Simulation summary

Calculations on Ga3AsBi2 (#156) with SevenNet-0 (machine-learned potential) yield an E_form of -0.07 eV per atom.

With DFT (PBE), we obtain for TlInSSe (#123) a unit-cell parameter a of 4.179 Å, a c-axis lattice parameter of 5.851 Å, a ρ_calc of 6.990 g cm⁻³, a ⟨dNN⟩ of 2.925 Å, a shortest Se–neighbor distance in the first coordination shell of 2.925 Å and a largest Se–ligand distance in the first coordination shell of 2.955 Å.

With PET-OMAD-S+D3(BJ) (machine-learned potential), we obtain for ordered Ga0.25Al0.75N (#156) (under uniaxial strain of -0.8% in the [0001] direction) a ΔE vs. the undeformed cell of 0.692 meV per atom and a uniaxial stress (+ tensile, − compressive) of -2.580 GPa.

With SevenNet-l3i5 (machine-learned potential), we obtain for ordered W0.5Mo0.5N (#26) ((100) biaxial strain, ε = -1.5%) a volume per atom of 10.2 Å³/atom.